{"formula": "tetragonal Ba3LaMg4", "sg": "No. 123", "xc": "r2SCAN", "calculated energy gap [eV]": 0.00}
{"formula": "Li2SeI6", "sg": "R-3", "xc": "HSE06", "calculated energy gap [eV]": 2.31}
{"formula": "trigonal Tl3PbNi2F9", "sg": "No. 164", "xc": "r²SCAN+U", "calculated energy gap [eV]": 4.01}
{"formula": "tetragonal Cu2AuGa", "sg": "No. 119", "xc": "r2SCAN", "calculated energy gap [eV]": 0.00}